Simulation summary

Pd₂LaSb in R3̄m | BEEF-vdW | volume per atom: 23 Å^3/atom
Sn₂BaTe₃ in P3̄m1 | BLYP | formation energy: -0.9 eV atom⁻¹
Nb4CuAgAl6 in C2/m | MACE-MPA-0 (machine-learned potential) | incompressibility: 149 GPa
BiAlZn₂O₆ in R3 | GGA-PBEsol | volume per atom: 11 Å^3/atom
Co₄AlTi in F4̄3m | PBEsol+DMFT | max. long-lived d moment (PM state): 0.336 Bohr magnetons | maximum short-time (τ = 0) d-shell moment: 1.623 Bohr magnetons | ratio of the quasiparticle effective mass to the band mass: 1.578
HgCd₃SeTe₃ in R3m | r²SCAN | min. optical phonon freq. at Γ (imag. as negative): 19.58 cm⁻¹
GaAgZn₂ in P4/mmm | r2SCAN+rVV10 (remark: doubtful: it includes the strain energy of another functional's geometry) | formation energy: 0.0 eV atom⁻¹
SnGeSeTe in R3m, +3% (0001) biaxial strain, out-of-plane dimension fixed | r²SCAN | average distance from each atom to its closest neighbor: 2.864 Å | d_min(Sn–first shell): 2.855 Å | distance from tin to the furthest atom in its first coordination sphere: 2.855 Å
BaZn2SiSn in I4mm | DFT-LDA | volume per atom: 22 Å^3/atom
InSbO2 in R-3m | r²SCAN | crystallographic density D_x: 6.967 g cm⁻³ | average distance from each atom to its closest neighbor: 2.221 Å | unit-cell parameter a: 3.312 Å | length of lattice vector c: 20.21 Å | average Sb-site bond length (2 nearest neighbors): 2.276 Å
PbSnCo in Ima2 | GGA-PBEsol | transverse wave speed c_T in a polycrystalline solid: 2.050 km s⁻¹ | elastic Debye temperature θ_D: 255.6 K
TiHfGe in I4/mmm | HSE12s | near-Fermi-level density of states (DOS, window half-width ≈ 0.2 eV): 0.773 states/eV per atom